compound; symmetry; case; theory; remark; E_surf [J/m2]
BGaP2; R3m; (11-20) face, 3.5 Å thick layer; PBEsol; -; 0.6
pyrite-type Se2Zn; -; (110) face, 4.5 Å thick layer; LDA; doubtful: it includes the strain energy of another functional's geometry; 0.5
Zr2Rh2BiSb; R3m; (11-20) surface, 6.8 Å film; PBE; -; 1.4
Pb2Se3Sn; P-3m1; (11-20) face, 10.7 Å thick layer; LDA; doubtful: it includes the strain energy of another functional's geometry; 0.6